Calculated properties

r²SCAN ΔSCF run on non-crystalline In–Ga–Zn oxide with [In]:[Ga]:[Zn] = 3:1:2, In atom (with a share of the trapped electrons; neighbours O at 2.14, 2.18, 2.22, 2.23 and 2.40 Å; nearest metal Ga at 3.06 Å; 1.94 Å from the defect) at an O vacancy (charge 0; the missing O was bonded to 2 In, 1 Ga and 1 Zn; nearest metals Ga at 1.5 Å, In at 1.9 Å, Zn at 2.0 Å, In at 2.6 Å and Ga at 3.0 Å) (remark: not checked against measurements; a learned potential made the glass) finished: ΔBE(In 3d) relative to the In mean in the defect-free film = -0.48 eV
PBEsol ΔSCF on r²SCAN geometries run on c-In2O3, Sc on the In site, charge 0, on the In site with 6 O at 2.13 to 2.23 Å, atom: In with 6 O at 2.13 to 2.24 Å, 3.4 Å from the defect (remark: such values missed their lab check, which had only other elements) finished: In 3d binding energy shift with respect to the corresponding site in the pristine bulk = -0.02 eV, In 3d core-level binding energy shift relative to the average over In sites in the perfect crystal = -0.01 eV
LAK ΔSCF on r²SCAN geometries run on non-crystalline In–Ga–Zn oxide with [In]:[Ga]:[Zn] = 2:2:1, In atom (with a share of the trapped electrons; neighbours O at 2.08, 2.28, 2.32 and 2.46 Å; nearest metal Zn at 2.61 Å; 3.8 Å from the defect) at interstitial H (charge -1; as a hydroxyl; nearest metals Zn at 2.4 Å, In at 2.7 Å, In at 2.8 Å, Ga at 2.9 Å and In at 3.1 Å) (remark: not checked against measurements; a learned potential made the glass; metals trap two of the electrons, and in HSE06 such forms are almost never as stable as charge +1; without the cell's charged background, about 0.2 eV higher per unit of positive charge) finished: ΔBE(In 3d) relative to the In mean in the defect-free film = -0.49 eV
LAK ΔSCF on r²SCAN geometries run on amorphous In-Ga-Zn oxide (In:Ga:Zn = 5:1:6), In atom (with a share of the trapped electrons; neighbours O at 2.10, 2.10 and 2.13 Å; nearest metal In at 2.86 Å; 1.85 Å from the defect) at an O vacancy (charge 0; the missing O was bonded to 2 In and 2 Zn; nearest metals Zn at 1.7 Å, In at 1.8 Å, In at 2.0 Å, Zn at 2.4 Å and Zn at 3.1 Å) (remark: not checked against measurements; a learned potential made the glass) finished: ΔBE(In 3d) relative to the In mean in the defect-free film = -0.05 eV
LAK ΔSCF on r²SCAN geometries run on non-crystalline InGaZnO4 formed by cooling at 270 kelvin per picosecond, In atom (with a share of the trapped electrons; neighbours O at 2.11, 2.18, 2.19, 2.44 and 2.58 Å; nearest metal Ga at 2.72 Å; 1.71 Å from the defect) at an O vacancy (charge 0; the missing O was bonded to 2 In and 1 Ga; nearest metals Ga at 1.6 Å, In at 1.7 Å, In at 2.5 Å, In at 3.5 Å and In at 3.5 Å) (remark: not checked against measurements; a learned potential made the glass) finished: ΔBE(In 3d) relative to the In mean in the defect-free film = -0.03 eV
r²SCAN ΔSCF run on a-InGaO (In:Ga = 3:1), In atom (with a share of the trapped electrons; neighbours O at 2.04, 2.10 and 2.13 Å; nearest metal Ga at 2.50 Å; 3.95 Å from the defect) at interstitial H (charge -1; as a hydroxyl; nearest metals Ga at 2.5 Å, Ga at 2.5 Å, In at 2.5 Å, In at 2.6 Å and In at 2.7 Å) (remark: not checked against measurements; a learned potential made the glass; metals trap two of the electrons, and in HSE06 such forms are almost never as stable as charge +1; without the cell's charged background, about 0.2 eV higher per unit of positive charge) finished: ΔBE(In 3d) relative to the In mean in the defect-free film = -0.31 eV
HSE06 ΔSCF on r²SCAN geometries run on non-crystalline In–Ga–Zn oxide with [In]:[Ga]:[Zn] = 2:3:1, In atom (with a share of the trapped electrons; neighbours O at 2.11, 2.16 and 2.21 Å; nearest metal Ga at 2.68 Å; 3.5 Å from the defect) at interstitial H (charge -1; as a hydroxyl; nearest metals Ga at 2.4 Å, In at 2.6 Å, Ga at 2.6 Å, In at 3.0 Å and Zn at 3.1 Å) (remark: not checked against measurements; a learned potential made the glass; metals trap two of the electrons, and in HSE06 such forms are almost never as stable as charge +1; without the cell's charged background, about 0.2 eV higher per unit of positive charge) finished: ΔBE(In 3d) relative to the In mean in the defect-free film = -0.38 eV
HSE06 ΔSCF on r²SCAN geometries run on non-crystalline In–Ga–Zn oxide with [In]:[Ga]:[Zn] = 4:2:3, In atom (neighbours O at 2.08, 2.13, 2.14, 2.16 and 2.18 Å; nearest metal In at 3.24 Å; 2.47 Å from the defect) at an O vacancy (charge +2; the missing O was bonded to 1 In, 1 Ga and 2 Zn; nearest metals Zn at 2.1 Å, In at 2.5 Å, Ga at 2.6 Å, Zn at 2.7 Å and Zn at 3.5 Å) (remark: not checked against measurements; a learned potential made the glass; includes a lasting rearrangement of the glass; without the cell's charged background, about 0.2 eV higher per unit of positive charge) finished: ΔBE(In 3d) relative to the In mean in the defect-free film = 0.38 eV
HSE06 ΔSCF on r²SCAN geometries run on non-crystalline In–Ga–Zn oxide with [In]:[Ga]:[Zn] = 3:2:1, In atom (with a share of the trapped electrons; neighbours O at 2.20, 2.21, 2.30, 2.31 and 2.33 Å; nearest metal In at 2.85 Å; 4.74 Å from the defect) at interstitial H (charge -1; as a hydroxyl; nearest metals Zn at 2.6 Å, Ga at 2.6 Å, In at 2.8 Å, Ga at 2.9 Å and Zn at 3.3 Å) (remark: not checked against measurements; a learned potential made the glass; metals trap two of the electrons, and in HSE06 such forms are almost never as stable as charge +1; includes a lasting rearrangement of the glass; without the cell's charged background, about 0.2 eV higher per unit of positive charge) finished: ΔBE(In 3d) relative to the In mean in the defect-free film = -0.50 eV
LAK ΔSCF on r²SCAN geometries run on non-crystalline In–Ga–Zn oxide with [In]:[Ga]:[Zn] = 4:1:1, In atom (neighbours O at 2.06, 2.07, 2.10, 2.18, 2.29 and 2.54 Å; nearest metal Zn at 3.07 Å), defect-free, quenched sample 1 (remark: not checked against measurements; a learned potential made the glass) finished: ΔBE(In 3d) relative to the In mean in the defect-free film = -0.06 eV
HSE06 ΔSCF on r²SCAN geometries run on non-crystalline In–Ga–Zn oxide with [In]:[Ga]:[Zn] = 3:1:1, In atom (neighbours O at 2.07, 2.16, 2.17 and 2.19 Å; H at 1.85 Å; nearest metal In at 3.13 Å; 1.85 Å from the defect) at an O vacancy holding two H (charge 0; as two H on metals; the missing O was bonded to 3 In; nearest metals In at 2.0 Å, In at 2.2 Å, In at 2.5 Å, Zn at 2.6 Å and In at 3.6 Å) (remark: not checked against measurements; a learned potential made the glass) finished: ΔBE(In 3d) relative to the In mean in the defect-free film = 0.49 eV
HSE06 ΔSCF run on amorphous HfO2 on amorphous InGa3Zn2O8, In atom (bonded to 5 O at 2.04 to 2.19 Å; 3.1 Å from the defect's centre; 3.4 Å into the amorphous InGa3Zn2O8 from the interface) at C on O's site with added H (charge +4; spin moment 1 μB; 1.0 Å into the amorphous InGa3Zn2O8 from the interface) in a stack (remark: atoms' shifts narrowly missed their lab check; one small model of the interface; the mean of any spin-split line; includes a wider rearrangement of the stack; atoms move off their sites; a lower structure may be missing) finished: In 3d BE shift (reference: mean peak position inside the amorphous InGa3Zn2O8, defect absent) = 0.66 eV